Simulation summary

La3Al4Ge2 (lanthanum aluminum germanide) (No. 12) by r2SCAN+SOC => density of electronic states g(E) within roughly 0.4 eV on either side of the Fermi level 0.353 states/eV per atom
SrRu2O6 (strontium ruthenium oxide) (No. 162) by r2SCAN (remark: doubtful: a missing or small moment may come from starting with too little spin, or none) => formation energy per atom -1.58 eV/atom